Calculated properties

PBE0 predicts that Ti on Hf's site next to interstitial F in monoclinic HfO2 (P21/c) (remark: the host may rearrange around Ti_Hf–F_i(0); Ti_Hf–F_i can rearrange into a lower defect; the host may rearrange around F_i(0); F_i can rearrange into a lower defect) has an E_bind ((Ti(Hf)-F(i))⁰ formed from Ti(Hf)⁰ + F(i)⁰, positive means attraction) of 0.23 eV.